First-principles data

Mn₂Au₃ (I4/mmm), (001) in-plane biaxial strain of +3% / vdW-DF-cx / DOS near E_F (about ±0.2 eV) 0.444 states/eV per atom / spin polarisation near the Fermi level -30.05 % / highest spin moment of any atom 3.883 Bohr magnetons
L21 VFe₂Al, (001) in-plane biaxial strain of -0.5% / r²SCAN / mass density 7.004 g/cc / average distance from each atom to its closest neighbor 2.444 Å / shortest Fe nearest-neighbour distance 2.444 Å / distance from iron to the furthest atom in its first coordination sphere 2.444 Å / ε_⊥ (normal to the (001) plane) 0.286 %
Eu₂CuH₆ (P-3m1) / r²SCAN / DOS near E_F (about ±0.2 eV) 0.684 states/eV per atom / spin polarisation near the Fermi level 81.03 % / highest spin moment of any atom 6.390 Bohr magnetons
Ta3WB4 (Pm) / MACE-MPA-0 (machine-learned potential) / ΔE vs. Cm order -0.366 meV/atom